DFT results

r²SCAN run on ZnGa₅TiN₇ [#1], (22̄3) surface plane finished: E_surf = 1.96 J/m^2